Within r2SCAN on r2SCAN+rVV10 geometries, the adsorbed product of the step O-H* + O-AlMeCl* → (O)2AlCl* + CH4 (earlier: AlMe2Cl monomer binds at O-H and loses Me as CH4) on OH-terminated amorphous SiO2 (4.1 OH nm⁻²) (coverage 0.69 per nm²) (remark: one small patch, and a learned potential made the glass; the surface is metastable, as it has a lower form; the product may have lower forms) is found to have a ΔE_vac relative to the adsorbate-free surface of 0.41 eV.